Calculated properties

Y5Pd3 (P63/mcm) was studied in r²SCAN, where its net magnetic moment equals 0.0 μB/atom.
LiMg4RhF12 (P21) was studied in r²SCAN, where its net magnetic moment equals 0.0 μB/atom.
Zn2InGaAl2Sn2N8 (#7) was studied in r2SCAN+rVV10, where its net magnetic moment equals 0.0 μB/atom.
Within r2SCAN+rVV10, Mg14SnTe16 (#8) is found to have a net magnetic moment of 0.0 μB/atom.
Within r²SCAN, Al2CS (#164) is found to have a net magnetic moment of 0.0 μB/atom.
Within r2SCAN+rVV10, Cs2SrF4 (#139) is found to have a net magnetic moment of 0.0 μB/atom.
CuCd2Zn4AlS8 (P-42m) was studied in r²SCAN, where its net magnetic moment equals 0.0 μB/atom.
Within r²SCAN, orthorhombic tin monosulfide (#62) is found to have a net magnetic moment of 0.0 μB/atom.
tantalum ditelluride (#15) was studied in r2SCAN+D4, where its net magnetic moment equals 0.0 μB/atom.
Ni37B36 (C2) was studied in r²SCAN, where its net magnetic moment equals 0.0 μB/atom.
Ti2Ta18Hg3Cd (#99) was studied in r²SCAN, where its net magnetic moment equals 0.0 μB/atom.
scheelite-type LuVO4 (I41/a) was studied in r2SCAN+U, where its net magnetic moment equals 0.0 μB/atom.
Within r²SCAN, zinc tetrafluoroberyllate (#141) is found to have a net magnetic moment of 0.0 μB/atom.
Ga2Ti3O8 (#164) was studied in r²SCAN, where its net magnetic moment equals 0.0 μB/atom.
BaMgGeO4 (P63) was studied in r²SCAN, where its net magnetic moment equals 0.0 μB/atom.
TaReO6 (#1) was studied in r²SCAN, where its net magnetic moment equals 0.0 μB/atom.
Within r²SCAN, Ca8Ti7TcO24 (P-1) is found to have a net magnetic moment of 0.0 μB/atom.
HfCoGa5 (#123) was studied in r²SCAN, where its net magnetic moment equals 0.0 μB/atom.
Ta8C7 (#164) was studied in r²SCAN, where its net magnetic moment equals 0.0 μB/atom.
Within r²SCAN, pyrochlore bismuth platinate is found to have a net magnetic moment of 0.0 μB/atom.
LiSr7Ir16O48 (#8) was studied in r²SCAN (remark: the magnetic order is undecided), where its net magnetic moment equals 0.0 μB/atom.
NaLi2Sr8Cu2Si4I2Cl3 (R-3m) was studied in r2SCAN+rVV10, where its net magnetic moment equals 0.0 μB/atom.
Within r2SCAN+U, CaCeAlO4 (I4mm) (remark: the magnetic order is undecided) is found to have a net magnetic moment of 0.1 μB/atom.
Within r²SCAN, Pb2Gd22O35 (#10) (remark: the magnetic order is undecided) is found to have a net magnetic moment of 0.2 μB/atom.
Cu2ScGaO4 (C2/c) was studied in HSE, where its net magnetic moment equals 0.0 μB/atom.
Within r2SCAN+rVV10, Ca7Cd4Sb4Te5 (P-3m1) is found to have a net magnetic moment of 0.0 μB/atom.
LaNiF6 (#2) was studied in r2SCAN+U, where its net magnetic moment equals 0.0 μB/atom.
NaCaPbBiMn6O16 (#6) was studied in r2SCAN+U+rVV10 (remark: the magnetic order is undecided), where its net magnetic moment equals 0.7 μB/atom.
Sc16Al5N12 (#51) was studied in r²SCAN, where its net magnetic moment equals 0.0 μB/atom.
KBaScMoO6 (#129) was studied in r²SCAN, where its net magnetic moment equals 0.0 μB/atom.
Sc2HfWReOs3 (#160) was studied in r²SCAN, where its net magnetic moment equals 0.0 μB/atom.
Within r²SCAN, Rb2Sc9Te12 (#162) is found to have a net magnetic moment of 0.0 μB/atom.